DFT results

According to r²SCAN, BiSbCl8 (space group Pnma) has a magnetic moment per atom of 0.0 μ_B/atom. At the r2SCAN+rVV10 level, Cu5TeS4 (space group Pc) shows a magnetic moment per atom of 0.0 μ_B/atom.